DFT results

1. orthorhombic silicon disulfide, uniaxial [010] strain of -2.25%: PET-MAD-S 1.6+D3(BJ) (machine-learned potential) strain energy E_s 0.246 meV atom⁻¹, uniaxial stress (+ tensile, − compressive) -0.119 GPa
2. monoclinic cobalt monogermanide, (001)-plane biaxial strain: -2.4%: GGA-PBEsol (remark: doubtful) strain energy E_s 15.86 meV atom⁻¹
3. molybdenum thallium telluride (Mo3TlTe3) [P6_3/m, #176], uniaxial [11-20] strain of -0.75%: GGA-PBEsol strain energy E_s 0.208 meV atom⁻¹, uniaxial stress (+ tensile, − compressive) -0.290 GPa
4. gold manganese oxide (Au4MnO4) [I-42m, #121], uniaxial [001] strain of +1.5%, laterally clamped: MACE-MPA-0 (machine-learned potential) strain energy E_s 0.896 meV atom⁻¹, uniaxial stress (+ tensile, − compressive) 1.221 GPa
5. GeScSbTe4 [R3m, #160], (0001)-plane biaxial strain: -0.8%: DFT-LDA strain energy E_s 0.990 meV atom⁻¹, average of the two in-plane principal stresses (tension taken as positive) -0.641 GPa
6. ordered Sn0.5Ge0.5O [P4/nmm, #129], (001)-plane biaxial strain: +3%: rev-vdW-DF2 strain energy E_s 15.05 meV atom⁻¹, average of the two in-plane principal stresses (tension taken as positive) 4.986 GPa
7. face-centered cubic platinum, (111)-plane biaxial strain: -1.2%: GGA-PBE (remark: doubtful: it includes the strain energy of another functional's geometry) strain energy E_s 18.02 meV atom⁻¹
8. ordered WS0.75Se1.25 [P3m1, #156], (0001)-plane biaxial strain: -2%: GFN1-xTB (tight binding) strain energy E_s 10.18 meV atom⁻¹, average of the two in-plane principal stresses (tension taken as positive) -4.666 GPa
9. ordered In0.2Al0.8P0.4As0.6 [R3m, #160], uniaxial [0001] strain of +1%: PET-OMAD-S (machine-learned potential) strain energy E_s 0.852 meV atom⁻¹, uniaxial stress (+ tensile, − compressive) 1.184 GPa
10. cesium hexaiodostannate double perovskite, (110)-plane biaxial strain: -1%: r2SCAN+D3(BJ)-ATM strain energy E_s 0.725 meV atom⁻¹, average of the two in-plane principal stresses (tension taken as positive) -0.264 GPa
11. ordered SrS0.25Se0.75 [R-3m, #166], uniaxial [11-20] strain of -1%: PET-OMat-S (machine-learned potential) strain energy E_s 0.581 meV atom⁻¹, uniaxial stress (+ tensile, − compressive) -0.624 GPa
12. intermetallic Ag6ZnSn [Pmm2, #25], (100)-plane biaxial strain: -1.2%: PET-OMAD-S (machine-learned potential) strain energy E_s 2.578 meV atom⁻¹, average of the two in-plane principal stresses (tension taken as positive) -2.099 GPa
13. ordered Zr0.75Ti0.25O2 [Amm2, #38], uniaxial [100] strain of -1.5%, laterally clamped: SevenNet-l3i5 (machine-learned potential) strain energy E_s 2.353 meV atom⁻¹, uniaxial stress (+ tensile, − compressive) -4.447 GPa
14. intermetallic TiTa2W2Cr [C2/m, #12], uniaxial [100] strain of +2.4%: SevenNet-l3i5 (machine-learned potential) strain energy E_s 4.049 meV atom⁻¹, uniaxial stress (+ tensile, − compressive) 3.344 GPa
15. ordered ZnS0.5Te0.5 [P3m1, #156], (11-20)-plane biaxial strain: -2.25%: GGA-PBEsol strain energy E_s 8.588 meV atom⁻¹, average of the two in-plane principal stresses (tension taken as positive) -2.476 GPa
16. ordered Ge1.5Si1.5N4 [P-6, #174], (0001)-plane biaxial strain: -1.5%: PET-OMat-S+D3(BJ) (machine-learned potential) strain energy E_s 7.259 meV atom⁻¹, average of the two in-plane principal stresses (tension taken as positive) -6.858 GPa
17. sodium tantalum nitride (NaTaN2) [R-3m, #166], +4.5% (0001) biaxial strain, out-of-plane dimension fixed: PET-OMat-S+D3(BJ) (machine-learned potential) strain energy E_s 68.71 meV atom⁻¹, average of the two in-plane principal stresses (tension taken as positive) 18.83 GPa
18. ordered Hf0.375Ti0.625Si [Pm, #6], (001)-plane biaxial strain: +0.5%: PET-MAD-S 1.6 (machine-learned potential) strain energy E_s 0.723 meV atom⁻¹, average of the two in-plane principal stresses (tension taken as positive) 1.482 GPa
19. intermetallic NbW6 [Fmmm, #69], uniaxial [100] strain of -2%: PET-MAD-S 1.6 (machine-learned potential) strain energy E_s 6.136 meV atom⁻¹, uniaxial stress (+ tensile, − compressive) -6.071 GPa
20. ordered Sr0.5Ca0.5TiO3 [I-42m, #121], [100]–[001] shear strain: +4.5%: r2SCAN+D3(BJ) strain energy E_s 6.624 meV atom⁻¹, stress in shear 4.896 GPa
21. thallium indium phosphide (TlInP2) [R3m, #160], +2% (11-20) biaxial strain, out-of-plane dimension fixed: MACE-MPA-0+D3(BJ) (machine-learned potential) strain energy E_s 9.793 meV atom⁻¹, average of the two in-plane principal stresses (tension taken as positive) 2.827 GPa
22. ordered GaTe0.5Se0.25S0.25, ultrathin sheet, +2% uniaxial strain along the shortest lattice vector: PET-OMat-S (machine-learned potential) strain energy E_s 2.455 meV atom⁻¹, σ_2D (uniaxial, tensile positive) 1.157 N/m
23. copper aluminum chromium sulfide (CuAlCr4S8) [F-43m, #216], +1% (111) biaxial strain, out-of-plane dimension fixed: MACE-MPA-0 (machine-learned potential) strain energy E_s 2.265 meV atom⁻¹, average of the two in-plane principal stresses (tension taken as positive) 2.013 GPa
24. Ni3Pb2Se2 shandite, (10-10)-plane biaxial strain: -1.5%: MACE-MPA-0 (machine-learned potential) strain energy E_s 2.029 meV atom⁻¹, average of the two in-plane principal stresses (tension taken as positive) -1.140 GPa
25. barium lead titanium oxide (BaPbTi2O6) [Amm2, #38], (001)-plane biaxial strain: +1.5%: PET-OMAD-S+D3(BJ) (machine-learned potential) strain energy E_s 5.734 meV atom⁻¹, average of the two in-plane principal stresses (tension taken as positive) 4.890 GPa
26. HfSnSeS3, sheet, +2% uniaxial strain along a shortest lattice vector: GGA-PBEsol strain energy E_s 2.673 meV atom⁻¹, σ_2D (uniaxial, tensile positive) 0.994 N/m
27. spinel cadmium gallate [Fd-3m, #227], uniaxial [110] strain of -2%: GFN1-xTB (tight binding) strain energy E_s 1.236 meV atom⁻¹, uniaxial stress (+ tensile, − compressive) -1.639 GPa
28. ordered PbSi0.5Ge0.5N2 [P3m1, #156], (0001)-plane biaxial strain: -1%: PBE+D3(BJ) strain energy E_s 3.056 meV atom⁻¹, average of the two in-plane principal stresses (tension taken as positive) -3.187 GPa
29. ordered In0.75Ga0.25Se0.75S0.25, ultrathin sheet, biaxially strained in plane by +1.5%: GGA-PBEsol strain energy E_s 3.414 meV atom⁻¹, average in-plane stress σ_2D (+ tensile, − compressive) 1.078 N/m
30. ordered Cd0.5Hg0.5Se0.5Te0.5 [R3m, #160], uniaxial [0001] strain of +1%: GGA-PBEsol strain energy E_s 0.495 meV atom⁻¹, uniaxial stress (+ tensile, − compressive) 0.555 GPa
31. intermetallic ScHfMo2Ga2 [Amm2, #38], uniaxial [010] strain of -1.5%: PET-OMAD-S (machine-learned potential) strain energy E_s 2.154 meV atom⁻¹, uniaxial stress (+ tensile, − compressive) -2.693 GPa
32. zinc bismuth oxide (ZnBi2O6) [Pmn2_1, #31], uniaxial [010] strain of +2.4%: MACE-MPA-0 (machine-learned potential) (remark: doubtful) strain energy E_s 0.218 meV atom⁻¹, uniaxial stress (+ tensile, − compressive) -0.705 GPa